Calculated properties

## amorphous indium gallium zinc oxide with an atomic ratio of In:Ga:Zn = 4:2:3, O atom (bonded to 1 In and 2 Ga; to 1 In, 2 Ga and 1 Zn without the defect; 3.47 Å from the defect) at interstitial H (charge -1; as H on metal; nearest metals In at 1.8 Å, In at 2.0 Å, Ga at 2.8 Å, Zn at 3.3 Å and Zn at 3.4 Å)
LAK on r2SCAN geometries results
remark: such values missed their lab check; a learned potential made the glass; usually not the lowest form at this charge; includes a lasting rearrangement of the glass
quadrupole coupling C_Q of ¹⁷O: -2.99 MHz

## amorphous indium gallium zinc oxide with an atomic ratio of In:Ga:Zn = 2:1:1, O atom (bonded to 3 In and 1 Ga at 1.89 to 2.45 Å), sample 6, generated by quenching, no defect introduced
r2SCAN with semicore states results
remark: such values missed their lab check; a learned potential made the glass
quadrupole coupling C_Q of ¹⁷O: 2.66 MHz

## amorphous InGaZnO₄ cooled from the melt at 3 K/ps, O atom (bonded to 3 In and 1 Ga; 2.53 Å from the defect) at an O vacancy holding one H (charge -1; as H on metal; the missing O was bonded to 2 Ga and 1 Zn; nearest metals Zn at 1.4 Å, Ga at 1.4 Å, Ga at 2.0 Å, Zn at 3.4 Å and Zn at 3.7 Å)
LAK on r2SCAN geometries results
remark: such values missed their lab check; a learned potential made the glass; it may ionize in a larger cell; metals trap two of the electrons, and in HSE06 such forms are almost never as stable as charge +1
quadrupole coupling C_Q of ¹⁷O: -1.54 MHz

## amorphous In-Ga-Zn oxide (In:Ga:Zn = 1:1:4), O atom (bonded to 4 Zn at 1.94 to 2.27 Å), defect-free, quenched sample 3
r2SCAN with semicore states results
remark: such values missed their lab check; a learned potential made the glass; the sign means little, as η is near 1
quadrupole coupling C_Q of ¹⁷O: 2.34 MHz

## amorphous In-Zn-O with In:Zn = 1:5, O atom (bonded to 1 In and 2 Zn; 3.24 Å from the defect) at an O vacancy holding one H (charge -1; as H on metal; the missing O was bonded to 3 In; nearest metals In at 2.1 Å, In at 2.1 Å, In at 2.3 Å, In at 3.5 Å and Zn at 3.5 Å)
r2SCAN results
remark: such values missed their lab check; a learned potential made the glass; it may ionize in a larger cell; metals trap two of the electrons, and in HSE06 such forms are almost never as stable as charge +1
quadrupole coupling C_Q of ¹⁷O: 3.86 MHz
field-gradient asymmetry η: 0.37

## amorphous In-Ga-Zn oxide (In:Ga:Zn = 2:2:1), O atom (bonded to 2 In and 1 Ga; 3.88 Å from the defect) at interstitial H (charge -1; as a hydroxyl; nearest metals Ga at 2.5 Å, In at 2.7 Å, Ga at 3.2 Å, In at 3.2 Å and Ga at 3.5 Å)
HSE06 on r2SCAN geometries results
remark: such values missed their lab check; a learned potential made the glass; it may ionize in a larger cell; metals trap two of the electrons, and in HSE06 such forms are almost never as stable as charge +1; includes a lasting rearrangement of the glass; the sign means little, as η is near 1
quadrupole coupling C_Q of ¹⁷O: -5.54 MHz

## amorphous indium gallium zinc oxide with an atomic ratio of In:Ga:Zn = 2:1:2, O atom (bonded to 2 In, 1 Ga and 1 Zn; 3.85 Å from the defect) at an O vacancy (charge +2; the missing O was bonded to 2 In, 1 Ga and 1 Zn; nearest metals Ga at 2.1 Å, Zn at 2.4 Å, In at 2.4 Å, In at 2.6 Å and Ga at 3.2 Å)
r2SCAN results
remark: such values missed their lab check; a learned potential made the glass
quadrupole coupling C_Q of ¹⁷O: -1.86 MHz
field-gradient asymmetry η: 0.24

## amorphous indium gallium zinc oxide with an atomic ratio of In:Ga:Zn = 5:1:3, O atom (bonded to 3 In at 2.12 to 2.18 Å), sample 1, generated by quenching, no defect introduced
r2SCAN with semicore states results
remark: such values missed their lab check; a learned potential made the glass
quadrupole coupling C_Q of ¹⁷O: 4.25 MHz

## amorphous indium gallium zinc oxide with an atomic ratio of In:Ga:Zn = 2:3:1, O atom (bonded to 2 Ga and 1 Zn; 3.05 Å from the defect) at an O vacancy (charge 0; the missing O was bonded to 1 In and 2 Ga; nearest metals In at 1.4 Å, Ga at 2.0 Å, Ga at 2.5 Å, Zn at 3.5 Å and Ga at 3.5 Å)
LAK on r2SCAN geometries results
remark: such values missed their lab check; a learned potential made the glass
quadrupole coupling C_Q of ¹⁷O: 4.96 MHz

## amorphous In-Ga-Zn oxide (In:Ga:Zn = 3:2:1), O atom (bonded to 2 In and 1 Ga; 2.14 Å from the defect) at an O vacancy (charge 0; the missing O was bonded to 3 In and 1 Ga; nearest metals Ga at 1.4 Å, In at 1.8 Å, In at 2.3 Å, In at 2.9 Å and Ga at 3.7 Å)
LAK on r2SCAN geometries results
remark: such values missed their lab check; a learned potential made the glass; the structure isn't a minimum in HSE06
quadrupole coupling C_Q of ¹⁷O: 5.29 MHz

## amorphous indium gallium zinc oxide with an atomic ratio of In:Ga:Zn = 2:1:3, O atom (bonded to 2 In and 2 Zn at 1.94 to 2.32 Å) (the lower in coupling of 2 such), sample 2, generated by quenching, no defect introduced
LAK on r2SCAN geometries results
remark: such values missed their lab check; a learned potential made the glass
quadrupole coupling C_Q of ¹⁷O: -1.77 MHz

## amorphous indium gallium zinc oxide with an atomic ratio of In:Ga:Zn = 10:1:1, O atom (bonded to 3 In and 1 Ga at 1.97 to 2.20 Å), sample 3, generated by quenching, no defect introduced
LAK on r2SCAN geometries results
remark: such values missed their lab check; a learned potential made the glass; the sign means little, as η is near 1
quadrupole coupling C_Q of ¹⁷O: -1.40 MHz

## amorphous In-Ga-O with In:Ga = 3:1, O atom (bonded to 3 In and 1 Ga; 3.48 Å from the defect) at an O vacancy holding two H (charge +2; as one H on metal and a hydroxyl; the missing O was bonded to 1 In and 2 Ga; nearest metals Ga at 1.7 Å, Ga at 2.2 Å, In at 2.4 Å, In at 3.2 Å and Ga at 3.4 Å)
LAK on r2SCAN geometries results
remark: such values missed their lab check; a learned potential made the glass; includes a lasting rearrangement of the glass
quadrupole coupling C_Q of ¹⁷O: 1.95 MHz

## amorphous indium gallium zinc oxide with an atomic ratio of In:Ga:Zn = 3:1:2, O atom (bonded to 1 In, 1 Ga and 2 Zn; 2.77 Å from the defect) at an O vacancy (charge +2; the missing O was bonded to 2 In and 1 Ga; nearest metals In at 2.2 Å, In at 2.5 Å, Ga at 3.0 Å, Ga at 3.1 Å and In at 3.3 Å)
HSE06 on r2SCAN geometries results
remark: such values missed their lab check; a learned potential made the glass; includes a lasting rearrangement of the glass
quadrupole coupling C_Q of ¹⁷O: -2.98 MHz

## amorphous indium gallium zinc oxide with an atomic ratio of In:Ga:Zn = 1:1:2, O atom (bonded to 1 In and 3 Zn; 3.82 Å from the defect) at interstitial H (charge -1; as H on metal; nearest metals In at 1.8 Å, In at 2.0 Å, In at 2.9 Å, Zn at 3.0 Å and Zn at 3.0 Å)
LAK on r2SCAN geometries results
remark: such values missed their lab check; a learned potential made the glass; usually not the lowest form at this charge; includes a lasting rearrangement of the glass
quadrupole coupling C_Q of ¹⁷O: -3.78 MHz

## amorphous indium gallium zinc oxide with an atomic ratio of In:Ga:Zn = 1:3:2, O atom (bonded to 1 In, 1 Ga and 2 Zn at 1.94 to 2.18 Å), sample 2, generated by quenching, no defect introduced
HSE06 on r2SCAN geometries results
remark: such values missed their lab check; a learned potential made the glass
quadrupole coupling C_Q of ¹⁷O: -1.42 MHz

## amorphous In-Ga-O with In:Ga = 1:1, O atom (bonded to 2 In and 1 Ga at 1.84 to 2.10 Å), sample 3, generated by quenching, no defect introduced
r2SCAN results
remark: such values missed their lab check; a learned potential made the glass
quadrupole coupling C_Q of ¹⁷O: 5.31 MHz
field-gradient asymmetry η: 0.18

## amorphous indium gallium zinc oxide with an atomic ratio of In:Ga:Zn = 1:2:1, O atom (bonded to 1 In, 1 Ga and 2 Zn at 1.96 to 2.17 Å), sample 1, generated by quenching, no defect introduced
r2SCAN with semicore states results
remark: such values missed their lab check; a learned potential made the glass
quadrupole coupling C_Q of ¹⁷O: 3.62 MHz

## amorphous In-Ga-O with In:Ga = 2:1, O atom (bonded to 3 In and 1 Ga; 3.88 Å from the defect) at interstitial H (charge +1; as a hydroxyl; nearest metals In at 2.4 Å, In at 2.6 Å, In at 2.7 Å, In at 2.7 Å and Ga at 2.9 Å)
LAK on r2SCAN geometries results
remark: such values missed their lab check; a learned potential made the glass; the sign means little, as η is near 1
quadrupole coupling C_Q of ¹⁷O: -1.33 MHz

## non-crystalline Ga₂O₃, O atom (bonded to 3 Ga at 1.82 to 2.01 Å) (the higher in coupling of 2 such), sample 4, generated by quenching, no defect introduced
LAK on r2SCAN geometries results
remark: such values missed their lab check; a learned potential made the glass
quadrupole coupling C_Q of ¹⁷O: 5.91 MHz

## amorphous Ga-Zn oxide (Ga:Zn = 2:1), O atom (bonded to 2 Ga and 2 Zn; 2.91 Å from the defect) at interstitial H (charge -1; as a hydroxyl; nearest metals Ga at 2.4 Å, Zn at 2.4 Å, Ga at 2.7 Å, Ga at 2.9 Å and Ga at 2.9 Å)
HSE06 on r2SCAN geometries results
remark: such values missed their lab check; a learned potential made the glass; metals trap two of the electrons, and in HSE06 such forms are almost never as stable as charge +1; includes a lasting rearrangement of the glass
quadrupole coupling C_Q of ¹⁷O: -3.70 MHz

## amorphous In-Ga-Zn oxide (In:Ga:Zn = 3:1:1), O atom (bonded to 2 In and 1 Ga at 1.86 to 2.19 Å), defect-free, quenched sample 2
r2SCAN with semicore states results
remark: such values missed their lab check; a learned potential made the glass
quadrupole coupling C_Q of ¹⁷O: 4.79 MHz

## amorphous Ga-Zn-O with Ga:Zn = 5:1, O atom (bonded to 2 Ga and 1 Zn at 1.89 to 1.90 Å), sample 2, generated by quenching, no defect introduced
HSE06 on r2SCAN geometries results
remark: such values missed their lab check; a learned potential made the glass
quadrupole coupling C_Q of ¹⁷O: 4.92 MHz

## amorphous indium gallium zinc oxide with an atomic ratio of In:Ga:Zn = 1:3:6, O atom (bonded to 2 Ga and 1 Zn; 3.08 Å from the defect) at an O vacancy (charge 0; the missing O was bonded to 1 In, 1 Ga and 1 Zn; nearest metals Ga at 1.7 Å, In at 1.8 Å, Zn at 2.5 Å, Zn at 3.3 Å and Zn at 3.5 Å)
LAK on r2SCAN geometries results
remark: such values missed their lab check; a learned potential made the glass
quadrupole coupling C_Q of ¹⁷O: 5.12 MHz